compound & system & functional & remark & result \\
\hline
the gas-phase ion-pair formation e⁻ + GaCl(NMe2) → GaCl⁻ + NMe2⁺ + e⁻ & - & PBE0-D3(BJ)//ωB97X-D3(BJ) & not checked against measurements; a ground state's spin is unsure; the ion is taken intact, though it has a lower isomer & 0 K thermochemical threshold energy 9.23 eV \\
a free-standing (110) film of 10 cation layers cut from zinc blende (F-43m) AlN & indexed on a 4.4 × 4.4 × 4.4 Å cell, 2×2 cell, with 3 HF taken up on each face per 54 Å² cell & r2SCAN+rVV10 & not checked against measurements & vertical distance from cation layer 1 to cation layer 2, counted from the surface and averaged over the upper and lower faces 1.508 Å; vertical distance from cation layer 2 to cation layer 3, counted from the surface and averaged over the upper and lower faces 1.547 Å; vertical distance from cation layer 3 to cation layer 4, counted from the surface and averaged over the upper and lower faces 1.541 Å; vertical distance from cation layer 4 to cation layer 5, counted from the surface and averaged over the upper and lower faces 1.542 Å; vertical distance from cation layer 5 to cation layer 6, counted from the surface and averaged over the upper and lower faces 1.542 Å \\
Ga vacancy near the interface of Al2O3 on GaN(0001) & 4.2 Å into GaN from interface 2, N-polarity (000-1) face of GaN touching Al$_2$O$_3$, 4 bonds to N & HSE06 & one site in one model; this method missed its lab check & (-1/-2) charge transition level above the a-Al$_2$O$_3$ VBM 3.28 eV; depth of the (-1/-2) defect level below the conduction band edge of amorphous Al$_2$O$_3$ 2.16 eV; thermodynamic charge-state transition energy (-2/-3) from the valence band top of GaN 2.19 eV; (-2/-3) charge transition level below the CBM of GaN 1.02 eV; (-2/-3) charge transition level above the a-Al$_2$O$_3$ VBM 3.67 eV; depth of the (-2/-3) defect level below the conduction band edge of amorphous Al$_2$O$_3$ 1.77 eV \\
4H-silicon carbide & C vacancy paired with antisite Si on the C sublattice, 4H, q = -1, S = 1/2, C(k)–C(k) sites, approx. C1 symmetry & PBEsol on HSE06 geometries & - & net spin magnetization summed over all C sites 0.30 electrons; net spin magnetization summed over all Si sites 0.69 electrons \\